Calculated properties

[DFT (r2SCAN)] Sr2ZnPAs (P21/m, no. 11): mean electron effective mass = 0.57 m_e
[hybrid DFT (HSE06)] LaIrAs2 (R-3m, no. 166), (11-20) slab, d_slab = 10.2 Å: work function = 3.77 eV
[r²SCAN+SOC] BaAu2Sn (R-3m, no. 166), Zn_Au, 1 in every 16 substituted (remark: doubtful: it includes the strain energy of another functional's geometry): substitution energy = 0.45 eV
[DFT (r2SCAN)] Zn3Al2O6 (R3m, no. 160), neutral V_Zn (site 2 of 3), 44 atoms per supercell: net spin moment of the cell = 1.999 μB, largest spin moment on one atom = 0.445 μB
[DFT (r2SCAN)] In2GaPSb2 (I-4m2): volume = 29.8 Å³/atom
[DFT (LDA)] Hf3ZrBi2P2 (P3m1, no. 156): formation energy = -0.97 eV/atom
[BLYP] CrTi2ZrN4 (R3m, no. 160), (11-20) slab, d_slab = 7.6 Å: work function = 2.60 eV
[mTASK] CsTaAsPO8 (Cm, no. 8): calculated band gap = 4.80 eV